Computed values

crystal	symmetry	system	theory	remark	result
Ta₂NbC₃	Immm	(001) surface plane, film thickness 9.5 Å	GGA-PBE	-	specific surface energy 3.32 J/m²
rocksalt lithium chloride	-	(110) surface plane, film thickness 3.6 Å	HSE06@PBE	-	electron affinity (EA) 1.60 eV
iron monoboride	Pnma	(001) surface plane, film thickness 4.0 Å	GGA-PBEsol	-	specific surface energy 3.23 J/m²
PdCo₃Si₈	Cmmm	neutral vacant silicon site (next to 4 Co and 6 Si), 24-atom supercell, referenced to the pure elements	PW91	doubtful: it includes the strain energy of another functional's geometry	E_form 2.05 eV
In₂GaNAs₂	Imm2	(100) surface plane, film thickness 7.7 Å	GGA-PBEsol	-	average nearest-neighbor distance 2.175 angstrom; vertical distance between the film's topmost and bottommost nuclei 6.676 angstrom; shortest interatomic distance d_min 1.891 angstrom
ZrPtSi₂	Pmn2₁	(100) surface plane, film thickness 4.1 Å	r²SCAN	-	calculated band gap Eg 0.00 eV
tantalum diselenide	P6₃/mmc	isolated sheet, layer count 2	PBE+D3(BJ)	-	electronic density of states near the Fermi level (within about 0.2 eV) 0.803 states/eV per atom
ordered GaP₀.₅As₀.₅	P3m1	(112̄0) surface plane, film thickness 3.9 Å	GGA-PBEsol	-	electron affinity (EA) 3.84 eV
PtPd2Hg	C2/m	-	GGA-PBE	-	shortest interatomic distance d_min 2.806 angstrom
ilmenite nickel titanate	-	(0001) surface plane, film thickness 18.1 Å	LDA	doubtful: it includes the strain energy of another functional's geometry	specific surface energy 1.76 J/m²
Cd₄HgSSe₄	R3m	-	PET-OMat-S (machine-learned potential)	without LO-TO splitting	highest optical phonon frequency at Γ 255 1/cm
CoAg	P6̄m2	(112̄0) surface plane, film thickness 9.3 Å	GGA-PBEsol	-	electronic density of states near the Fermi level (within about 0.2 eV) 1.185 states/eV per atom; highest spin moment of any atom 1.789 Bohr magnetons
In₆Se₅S	Cm	isolated sheet, 1 monolayer	PET-OMat-S+D3(BJ) (machine-learned potential)	-	ΔHf -0.44 eV atom⁻¹
Mg2CdZnCu2O6	Cm	-	GGA-PBE	-	average distance between Zn and its 4 nearest neighbours 1.996 angstrom; average distance between Cu and its 4 nearest neighbours 1.989 angstrom
Hf₂ZrTiN₄	P2/m	oxygen at the nitrogen position (next to 3 Hf, 2 Ti and 1 Zr), doped with 6.25% oxygen	GGA-PBE	-	electronic density of states near the Fermi level (within about 0.4 eV) 0.366 states/eV per atom
GaAlO3	R-3	-	GGA-PBEsol	doubtful: it includes the strain energy of another functional's geometry	ΔHf -2.51 eV atom⁻¹